amorphous Te-Ge (27 at.% Ge, balance Te) / r2SCAN with HSE06's shift (remark: a learned potential made the glass; this method failed a lab check: Tauc gap, between like materials) / calculated Tauc gap: 0.617 eV
amorphous Te-Se-Ge (32 at.% Se and 5 at.% Ge, balance Te) / r2SCAN with HSE06's shift (remark: a learned potential made the glass) / n (λ = 1550 nm): 4.291
amorphous Te-S-As (39 at.% S and 7 at.% As, balance Te) / r2SCAN+rVV10 (remark: a learned potential made the glass) / density (d): 4.591 g/cm³ / Young's modulus: 16.6 GPa / average number of nearest neighbors per atom: 2.26 / average bond length: 2.556 angstrom / per-atom formation energy: 0.104 eV/atom
amorphous Hf90Al5La5 oxynitride with 50% N / r2SCAN with HSE06's shift (remark: a learned potential made the glass) / calculated Tauc gap: 3.34 eV / n (λ = 633 nm): 2.443
amorphous B₀.₅₀₈C₀.₂₅₄N₀.₂₃₇:H (41 at.% H, ρ = 1.856 g/cm³) / r2SCAN with HSE06's shift (remark: a learned potential made the glass; this method failed a lab check: refractive index) / n (λ = 633 nm): 2.114
amorphous Ti-Pb-O (cation ratio Ti:Pb = 81:19) / DFT (r2SCAN) (remark: a learned potential made the glass) / static dielectric constant: 28.3
amorphous Mo-Ni (28 at.% Ni, balance Mo) / DFT (r2SCAN) (remark: a learned potential made the glass) / density (d): 9.837 g/cm³ / average number of nearest neighbors per atom: 12.6 / average bond length: 2.765 angstrom / per-atom formation energy: 0.224 eV/atom
amorphous silicon boron potassium oxide (Si₀.₅B₀.₃K₀.₂O₁.₅₅) / DFT (r2SCAN) (remark: a learned potential made the glass) / static dielectric constant: 4.93
amorphous lanthanum titanium niobium oxide (La₀.₆₂Ti₀.₂₆Nb₀.₁₂O₁.₇₅) / r2SCAN with HSE06's shift (remark: a learned potential made the glass) / calculated Tauc gap: 4.76 eV / n (λ = 633 nm): 2.104
amorphous Ge26S74 / hybrid DFT (HSE06) (remark: a learned potential made the glass) / calculated band gap excluding tail states: 3.15 eV
amorphous Si17Te55Se28 / r2SCAN+rVV10 (remark: a learned potential made the glass) / density (d): 4.703 g/cm³ / Young's modulus: 16.9 GPa / average number of nearest neighbors per atom: 2.41 / average bond length: 2.544 angstrom / per-atom formation energy: -0.0860 eV/atom
amorphous boron magnesium silicon phosphorus oxide (B₀.₃₉Mg₀.₃Si₀.₂₆P₀.₀₅O₁.₅₃) / r2SCAN+rVV10 (remark: a learned potential made the glass) / density (d): 2.457 g/cm³ / Young's modulus: 70.2 GPa / average cation coordination: 3.94 / average bond length: 1.702 angstrom / per-atom formation energy: -2.77 eV/atom
amorphous titanium niobium bismuth oxide (Ti₀.₇₄Nb₀.₂Bi₀.₀₆O₂.₀₇) / r2SCAN with HSE06's shift (remark: a learned potential made the glass) / calculated Tauc gap: 3.93 eV / n (λ = 633 nm): 2.358
amorphous As₅SbTe₄ / DFT (r2SCAN) (remark: a learned potential made the glass) / static dielectric constant: 26.4
amorphous silicon boron zirconium oxide (Si₀.₅₉B₀.₃₄Zr₀.₀₇O₁.₈₃) / r2SCAN with HSE06's shift (remark: a learned potential made the glass) / calculated Tauc gap: 6.48 eV / n (λ = 633 nm): 1.518
amorphous Ge50Te50 / r2SCAN+rVV10 (remark: a learned potential made the glass) / density (d): 5.531 g/cm³ / Young's modulus: 29.5 GPa / average number of nearest neighbors per atom: 3.02 / per-atom formation energy: 0.0656 eV/atom